Computed values

RPBE//rev-vdW-DF2 run on the reaction Al(CH3)3Cl* + Cu* → Al(CH3)2Cl* + Cu(CH3)* on Al/Cu-terminated η2-CuAl(001) (axes b < c < a) finished: activation barrier with respect to the separately adsorbed reactants = 0.58 eV
r²SCAN+rVV10//rev-vdW-DF2 run on reaction Hf(CH3O)(MeCp)2(NH2)* + H* → Hf(MeCp)2(NH2)* + CH3OH* on Hf/N-terminated HfN(100) (remark: the same calculation in rev-vdW-DF2 missed its lab check; the barrier may be too low, as DFT didn't follow the whole path; the barrier may be far too high, as the path may not begin at the reactant's lowest pose) finished: activation barrier with respect to the separately adsorbed reactants = 3.51 eV